Computed values

Q: What does DD-PBE0 on HSE06 geometries give for Be on C's site next to Si on C's site in C (space group Fd-3m) (charge -1, spin 1/2, about C3v symmetry, nucleus: Be with 3 C at 1.61 Å and 1 Si at 1.86 Å, part of the defect, 1.86 Å from the atom with the most spin)?
A: The isotropic ⁹Be hyperfine coupling a is -18.6 MHz, the axial ⁹Be hyperfine coupling b (A∥ = a + 2b) is -5.45 MHz, the quadrupole coupling eQVzz/h of ⁹Be is 1.65 MHz and the net spin on the atom (in its Voronoi cell) is 0.232 electrons.